DFT results

| compound | case | functional | remark | core-level Zn 2p binding-energy shift (relative to its element's mean in the defect-free film) [eV] |
|---|---|---|---|---|
| InGaZnO$_{4}$ in a low-density amorphous state at 5.24 g/cm³ | Zn atom (neighbours O at 1.97, 1.98, 2.11 and 2.31 Å; H at 1.74 Å; nearest metal Ga at 2.78 Å; 1.74 Å from the defect) at an O vacancy holding one H (charge +1; as H on metal; the missing O was bonded to 1 In and 2 Zn; nearest metals Zn at 1.8 Å, In at 2.2 Å, Zn at 2.9 Å, Ga at 3.1 Å and Ga at 3.2 Å) | LAK ΔSCF on r²SCAN geometries | not checked against measurements; a learned potential made the glass; without the cell's charged background, about 0.2 eV higher per unit of positive charge | 0.29 |
| amorphous gallium-zinc oxide (1:5 Ga:Zn) | Zn atom (neighbours O at 1.91, 1.91 and 1.95 Å; nearest metal Zn at 2.82 Å; 2.28 Å from the defect) at an O vacancy (charge +2; the missing O was bonded to 1 Ga and 2 Zn; nearest metals Zn at 2.3 Å, Zn at 2.6 Å, Zn at 2.7 Å, Zn at 2.7 Å and Ga at 3.1 Å) | LAK ΔSCF on r²SCAN geometries | not checked against measurements; a learned potential made the glass; includes a lasting rearrangement of the glass; without the cell's charged background, about 0.2 eV higher per unit of positive charge | 0.55 |
| amorphous multicomponent oxide with In, Ga and Zn cations in a mole ratio of 2:1:1 | Zn atom (neighbours O at 1.89, 1.95, 1.97 and 2.02 Å; nearest metal In at 2.99 Å), defect-free, melt-quenched sample 5 | LAK ΔSCF on r²SCAN geometries | not checked against measurements; a learned potential made the glass | 0.15 |
| amorphous multicomponent oxide with In, Ga and Zn cations in a mole ratio of 5:1:6 | Zn atom (neighbours O at 2.00, 2.00, 2.02, 2.05 and 2.44 Å; nearest metal Zn at 2.90 Å; 2.25 Å from the defect) at an O vacancy (charge +2; the missing O was bonded to 2 In and 2 Zn; nearest metals Zn at 2.3 Å, In at 2.4 Å, Zn at 2.5 Å, In at 2.6 Å and Zn at 3.0 Å) | r²SCAN ΔSCF | not checked against measurements; a learned potential made the glass; without the cell's charged background, about 0.2 eV higher per unit of positive charge | 0.42 |